First-principles data

formula; space group; system; functional; density of states within about 0.2 eV of the Fermi level [states/eV per atom]
TaPt5; Cmmm; (010) surface, 5.9 Å film; HSE06 hybrid DFT; 0.375
NiAu5; -; (100)-oriented slab, thickness ≈ 13 Å, indexed as {100} in the underlying tetragonal cell, Cu substituted for the outermost Au; MGGAC; 0.439
tetragonal BaAg4Sb2; P4_2/mnm; (100) surface, 8.5 Å slab; vdW-DF3-opt2; 0.239
tetragonal Pd8Sn; I4/mmm; -; r2SCAN meta-GGA; 0.995